{"formula": "the reaction Al(iPr-amd)Cl2* → AlCl2* + iPr-amd* on Al/Co-terminated CoAl(110)", "case": "iPr-amd: N,N'-diisopropylacetamidinate", "xc": "rev-vdW-DF2", "Al–N distance in the transition state, breaking bond [Å]": 2.54, "TS imaginary mode frequency with a frozen slab (absolute value) [cm^-1]": 104, "net adsorbate charge at the transition state from Bader analysis [e]": -0.36, "ΔZPE‡ (forward) [eV]": -0.02}
{"formula": "reaction Al(N(CH3)2)2(iPr-amd)* → Al(N(CH3)2)(iPr-amd)* + N(CH3)2* on Al-terminated θ-CuAl2(001)", "case": "iPr-amd: N,N'-diisopropylacetamidinate", "xc": "rev-vdW-DF2", "Al–N distance in the transition state, breaking bond [Å]": 2.69, "TS imaginary mode frequency with a frozen slab (absolute value) [cm^-1]": 71, "ΔZPE‡ (forward) [eV]": -0.05}
{"formula": "Al(N(CH3)2)3* decomposition to Al(N(CH3)2)2* and N(CH3)2* on the Al/Sc-terminated (111) surface of Al3Sc", "xc": "rev-vdW-DF2", "Al–N distance in the transition state, breaking bond [Å]": 2.68, "TS imaginary mode frequency with a frozen slab (absolute value) [cm^-1]": 114, "net adsorbate charge at the transition state from Bader analysis [e]": -1.16, "ΔZPE‡ (forward) [eV]": -0.04}
{"formula": "the reaction Al(N(CH3)2)2(acac)* → Al(N(CH3)2)(acac)* + N(CH3)2* on Al/Ni-terminated NiAl(110)", "case": "acac: acetylacetonate", "xc": "rev-vdW-DF2", "Al–N distance in the transition state, breaking bond [Å]": 3.50, "TS imaginary mode frequency with a frozen slab (absolute value) [cm^-1]": 19, "net adsorbate charge at the transition state from Bader analysis [e]": -0.27, "ΔZPE‡ (forward) [eV]": -0.04}
{"formula": "the reaction AlH2(N(CH3)2)* → AlH2* + N(CH3)2* on Al/Ir-terminated IrAl(110)", "xc": "rev-vdW-DF2", "Al–N distance in the transition state, breaking bond [Å]": 2.57, "TS imaginary mode frequency with a frozen slab (absolute value) [cm^-1]": 161, "net adsorbate charge at the transition state from Bader analysis [e]": 0.43, "ΔZPE‡ (forward) [eV]": -0.02}
{"formula": "the reaction Al(N(CH3)2)2* → Al(N(CH3)2)* + N(CH3)2* on Al-terminated γ-TiAl(110)", "xc": "rev-vdW-DF2", "Al–N distance in the transition state, breaking bond [Å]": 3.39, "TS imaginary mode frequency with a frozen slab (absolute value) [cm^-1]": 58, "net adsorbate charge at the transition state from Bader analysis [e]": -0.92, "ΔZPE‡ (forward) [eV]": -0.06}
{"formula": "reaction Al(N(CH3)2)2(Cp)* → Al(N(CH3)2)(Cp)* + N(CH3)2* on Al-terminated Al3Ta(110)", "xc": "rev-vdW-DF2", "Al–N distance in the transition state, breaking bond [Å]": 2.99, "TS imaginary mode frequency with a frozen slab (absolute value) [cm^-1]": 159, "net adsorbate charge at the transition state from Bader analysis [e]": -1.24, "ΔZPE‡ (forward) [eV]": -0.05}
{"formula": "reaction Al(Me-amd)(CH3)2* → Al(CH3)2* + Me-amd* on Al-terminated RuAl(100)", "case": "Me-amd: N,N'-dimethylacetamidinate", "xc": "rev-vdW-DF2", "Al–N distance in the transition state, breaking bond [Å]": 3.81, "TS imaginary mode frequency with a frozen slab (absolute value) [cm^-1]": 76, "net adsorbate charge at the transition state from Bader analysis [e]": -0.84, "ΔZPE‡ (forward) [eV]": 0.01}
{"formula": "ligand dissociation Al(N(CH3)2)2F(ad) → Al(N(CH3)2)F(ad) + N(CH3)2(ad) on Al3Ti(110) (Al-terminated)", "xc": "rev-vdW-DF2", "Al–N distance in the transition state, breaking bond [Å]": 2.76, "TS imaginary mode frequency with a frozen slab (absolute value) [cm^-1]": 173, "net adsorbate charge at the transition state from Bader analysis [e]": -1.34, "ΔZPE‡ (forward) [eV]": -0.03}